Calculated properties

formula & symmetry & case & method & net spin magnetic moment per cell [Bohr magnetons] & largest atomic spin magnetic moment [Bohr magnetons] \\
\hline
fergusonite lutetium niobate & C2/c & substitutional manganese on the niobium site, 25% Mn substitution & DFT (r2SCAN) & 2 & 1.617 \\